Computed values

crystal	space group	system	method	remark	result	experiment
RhCo	R-3m	-	LDA	not the ground state	density of states within about 0.4 eV of the Fermi level 1.566 states/eV per atom; spin polarisation near the Fermi level -4.61 %; largest spin moment on one atom 1.229 μB	-
KAs2	Fd-3m	-	WC	-	volume 23.4 Å³/atom	-
ordered Cd0.25Zn0.75Se0.25Te0.75	Pmm2	-	r2SCAN	-	calculated smallest direct gap 1.538 eV	-
PtNi3Si4	Pm	-0.5% biaxial strain in the (001) plane	revPBE	-	volume 13.1 Å³/atom	-
La4FeCuO8	Cmmm	-0.8% isotropic strain within the (010) plane	PBEsol	-	volume 14.0 Å³/atom	-
WTe2	Pmn21	-	r²SCAN+D3(BJ)	-	density of states within about 0.4 eV of the Fermi level 0.224 states/eV per atom	-
rutile tin(IV) oxide	-	under an applied pressure of 4.5 GPa	RPBE+U	-	electron effective mass 0.17 m_e	SnO2 (P42/mnm) at ambient pressure: electron mass = 0.3 m_e (density-of-states)
TiZrCu	I4mm	-	WC	-	density of states within about 0.2 eV of the Fermi level 0.603 states/eV per atom; mean Fermi velocity 3.498 10⁵ m/s	-